First-principles data

## CuNi$_{3}$O$_{4}$ (C2/m)
DFT (r2SCAN) results
ρ: 6.84 g cm⁻³
E$_{coh}$ per atom: 4.70 eV atom⁻¹